- substitutional Co on the Al site at the Σ7(321)[-111] symmetric tilt grain boundary in CsCl-type RuAl, areal solute density 1.0 atoms/nm²: LDA magnetic moment of the Co solute 0.97 μB
- NiAl (CsCl prototype) with Ni replaced by Co at the Σ5 [001](210) STGB, areal solute density 2.73 atoms/nm²: LDA (remark: the solute's site lies off the boundary plane; the functionals differ on the solute's moment) magnetic moment of the Co solute 0.00 μB